Calculated properties

| formula | symmetry | functional | remark | energy of formation [eV per atom] |
|---|---|---|---|---|
| trigonal GeHf$_2$C$_2$Sn | P3m1, #156 | MACE-MPA-0 (machine-learned potential) | - | 0.14 |
| rhombohedral Mn$_2$ZrGeO$_6$ | R3, #146 | PBEsol | - | -2.09 |
| orthorhombic Pb$_2$Mg$_2$SeTe$_3$ | Pmmm, #47 | MACE-MPA-0 (machine-learned potential) | - | -0.62 |
| monoclinic HfV$_3$Si$_4$ | Pm, #6 | PBEsol | - | -0.52 |
| trigonal lithium niobite | P3m1, #156 | SevenNet-l3i5 (machine-learned potential) | - | -2.12 |
| Ba2PbNbO6 | P4/mmm | r²SCAN+rVV10 | doubtful: it includes the strain energy of another functional's geometry | -2.68 |
| CaZn3O4 | P3m1 | SevenNet-l3i5 (machine-learned potential) | - | -1.73 |
| rhombohedral RuNi$_4$Si$_{10}$ | R-3m, #166 | SevenNet-0 (machine-learned potential) | - | -0.39 |